DFT-PBE run on Co6ZrGe6 (P6/mmm), +1% biaxial strain in the (0001) plane finished: electronic density of states near the Fermi level (within about 0.4 eV) = 0.771 states/eV per atom, elastic strain energy = 2.500 meV atom⁻¹, ⟨σ_∥⟩ (tension positive) = 2.980 GPa
SCAN run on MnAl (Pm-3m) (remark: not the ground state; doubtful) finished: electronic density of states near the Fermi level (within about 0.4 eV) = 1.381 states/eV per atom
PBE+D3(BJ) run on PtTiS4 (C2/m), at 3 GPa finished: electronic density of states near the Fermi level (within about 0.4 eV) = 0.441 states/eV per atom
DFT-PBE run on TaNbC2 (P-6), +0.75% uniaxial strain along [0001] finished: electronic density of states near the Fermi level (within about 0.4 eV) = 0.571 states/eV per atom, elastic strain energy = 0.464 meV atom⁻¹, uniaxial stress σ (positive in tension) = 2.554 GPa
DFT-r2SCAN run on Ga4Ta2ScYAs4 (C222), -1% uniaxial strain along [100] finished: electronic density of states near the Fermi level (within about 0.4 eV) = 0.386 states/eV per atom
DFT (LDA) run on Co3NiSi8 (C2/m), -1% uniaxial strain along [100] finished: electronic density of states near the Fermi level (within about 0.4 eV) = 0.283 states/eV per atom
DFT-r2SCAN run on Cu5In3O4 (Cm), at 2.5 GPa (remark: doubtful) finished: electronic density of states near the Fermi level (within about 0.4 eV) = 0.175 states/eV per atom
DFT-PBEsol run on Mo4Ti8CN3 (P-3m1), at 16 GPa finished: electronic density of states near the Fermi level (within about 0.4 eV) = 0.802 states/eV per atom
DFT (LDA) run on Al2ZnP2I2 (R3m), at 2 GPa finished: electronic density of states near the Fermi level (within about 0.4 eV) = 0.308 states/eV per atom
DFT (LDA) run on V3MoS8 (C2/m) finished: electronic density of states near the Fermi level (within about 0.4 eV) = 0.749 states/eV per atom
DFT-PBEsol run on C14 Os2Zr finished: electronic density of states near the Fermi level (within about 0.4 eV) = 0.902 states/eV per atom
r2SCAN+rVV10 run on ZrWC2 (P3m1) finished: electronic density of states near the Fermi level (within about 0.4 eV) = 0.324 states/eV per atom
GFN1-xTB (tight binding) run on Mo2WTaSe8 (Pmm2) finished: electronic density of states near the Fermi level (within about 0.4 eV) = 0.310 states/eV per atom
AM05 run on KCo2Zn9 (P6/mmm), at 9 GPa finished: electronic density of states near the Fermi level (within about 0.4 eV) = 0.672 states/eV per atom
DFT-PBE run on MoTiSi4 (Cmme) (remark: doubtful) finished: electronic density of states near the Fermi level (within about 0.4 eV) = 0.354 states/eV per atom
DFT-PBE run on VHfTaC3 (P3m1), +1.5% biaxial strain in the (0001) plane, other dimensions held finished: electronic density of states near the Fermi level (within about 0.4 eV) = 0.346 states/eV per atom, elastic strain energy = 9.858 meV atom⁻¹, ⟨σ_∥⟩ (tension positive) = 9.502 GPa
DFT (LDA) run on ReMo3S5Se3 (P3m1), -0.8% biaxial strain in the (0001) plane finished: electronic density of states near the Fermi level (within about 0.4 eV) = 0.256 states/eV per atom
DFT (LDA) run on Li3Fe3PdO8 (R-3m), +1.6% biaxial strain in the (0001) plane, other dimensions held finished: electronic density of states near the Fermi level (within about 0.4 eV) = 0.606 states/eV per atom, spin polarization around the Fermi energy = -10.06 %, maximum atom-resolved spin moment = 3.824 μ_B
DFT-PBE run on VNbO4 (Pmma), -3% uniaxial strain along [010] finished: electronic density of states near the Fermi level (within about 0.4 eV) = 0.424 states/eV per atom, spin polarization around the Fermi energy = 49.36 %, maximum atom-resolved spin moment = 1.073 μ_B, elastic strain energy = 9.594 meV atom⁻¹, uniaxial stress σ (positive in tension) = -5.461 GPa
WC run on spinel Co3S4 finished: electronic density of states near the Fermi level (within about 0.4 eV) = 0.673 states/eV per atom
optB86b-vdW run on Nb3Mn3YGe6 (P6mm), +1.6% biaxial strain in the (0001) plane, other dimensions held finished: electronic density of states near the Fermi level (within about 0.4 eV) = 0.524 states/eV per atom, spin polarization around the Fermi energy = 7.51 %, maximum atom-resolved spin moment = 2.108 μ_B
SCAN run on Nb5TaC5 (Cm) finished: electronic density of states near the Fermi level (within about 0.4 eV) = 0.333 states/eV per atom
rSCAN run on VTiZrN3 (P-3m1), P-3m1 order with 0% unlike pairs finished: electronic density of states near the Fermi level (within about 0.4 eV) = 0.534 states/eV per atom
DFT-PBE run on VTi3S5Se3 (P3m1) finished: electronic density of states near the Fermi level (within about 0.4 eV) = 0.399 states/eV per atom, spin polarization around the Fermi energy = -4.85 %, maximum atom-resolved spin moment = 1.069 μ_B
DFT-PBE run on RuBiO3 (R3m), on the lattice of BiFeO3 finished: electronic density of states near the Fermi level (within about 0.4 eV) = 0.651 states/eV per atom
DFT-PBE run on MoW2S6O3 (Cmmm), at 2 GPa finished: electronic density of states near the Fermi level (within about 0.4 eV) = 0.304 states/eV per atom
MS2 run on Co3Ta (R-3m), +4.5% uniaxial strain along [0001] finished: electronic density of states near the Fermi level (within about 0.4 eV) = 0.765 states/eV per atom
DFT-r2SCAN run on LaSr (Cmmm), on the lattice of SrEu (remark: doubtful) finished: electronic density of states near the Fermi level (within about 0.4 eV) = 1.770 states/eV per atom
DFT-PBEsol run on BeVMn (Ama2), +1% biaxial strain in the (001) plane finished: electronic density of states near the Fermi level (within about 0.4 eV) = 0.858 states/eV per atom, elastic strain energy = 2.570 meV atom⁻¹, ⟨σ_∥⟩ (tension positive) = 4.024 GPa
DFT-r2SCAN run on Al8MoTi3 (Imm2), -3% uniaxial strain along [100] finished: electronic density of states near the Fermi level (within about 0.4 eV) = 0.497 states/eV per atom
DFT-r2SCAN run on Mg2Cu (P6222), -1% uniaxial strain along [1-100] finished: electronic density of states near the Fermi level (within about 0.4 eV) = 0.306 states/eV per atom, elastic strain energy = 0.562 meV atom⁻¹, uniaxial stress σ (positive in tension) = -0.837 GPa
DFT-PBEsol run on NaNi4Sb12 (Im-3) finished: electronic density of states near the Fermi level (within about 0.4 eV) = 0.522 states/eV per atom